Q: What does DFT-r2SCAN give for the GaIn₂LiF₆ (110) surface (#225)?
A: The surface energy γ is 0.2 J/m^2.

Task: estimate the DFT-r2SCAN result for BAsO₃ (#33).
Answer: average volume per atom 16 Å3/atom

Q: What does linear response in r²SCAN give for InY₃N (#221)?
A: The λep is 0.21.

Task: estimate the DFT-r2SCAN result for tellurium disulfide (#166).
Answer: r2SCAN electronic dielectric constant 13.92

Task: estimate the r²SCAN+U result for ilmenite-type MnNiO₃.
Answer: energy above the convex hull of competing phases -43 meV atom⁻¹

Q: What does r²SCAN+rVV10 give for Ir₃SnRh₄CuBi₄Te₃Se₈ (#146)?
A: The bulk modulus B0 is 116 GPa.

Q: What does DFT-r2SCAN give for Al₂ZnCu₁₂GeS₁₆ (#121)?
A: The bulk modulus B0 is 87 GPa.

Q: What does strained cells' levels (r²SCAN, without spin-orbit coupling) give for LiBa6ScTe4S6 (P-3) (temperature: 600, bands: hse06, carriers: electrons, doping: 19)?
A: The electron deformation potential is 3.4 eV.